| compound | case | theory | ⁶⁹Ga quadrupolar coupling constant C_Q [MHz] | net spin within the atom's Voronoi cell [electrons] |
|---|---|---|---|---|
| GaN (gallium(III) nitride) | pair made of a calcium substitutional on gallium and a zinc substitutional on gallium, charge -1, spin 1/2, about Cs symmetry, nucleus: Ga with 4 N at 1.92 to 1.94 Å, 1.92 Å from the atom with the most spin, mean of 2 alike | PBEsol on HSE06 geometries | 7.75 | -0.002 |